| crystal | system | functional | remark | infrared intensity I⊥ (per cell, field perpendicular to the surface plane) [km/mol] |
|---|---|---|---|---|
| a-SiO2 terminated by OH at an areal density of 4.1 nm⁻² | band of the torsion of OH bonded to Si (mixed with the motion of the slab's own bonds; skeletal bend at Si bonded to four O; one mode per cell) at the reacting site after the step O-H* + SiMe3(NEt2) → O-SiMe2(NEt2)* + CH4, cell area 1.5 nm² | DFT-PBEsol | not checked against measurements; one small patch, and a learned potential made the glass; the product may have lower forms; less sure, as it couples to atoms that were held | 3.4 |